DFT results

Within DFT-LDA, Al2CaGa2O7 (P-1, triclinic) (remark: doubtful: it includes the strain energy of another functional's geometry) is found to have an enthalpy of mixing ΔH_mix from the C2/c end members CaGa4O7 and CaAl4O7 of 3.473 meV per atom.